1. BaCaClN [#166], spin-restricted: r2SCAN+rVV10 volume 22.6 Å³ per atom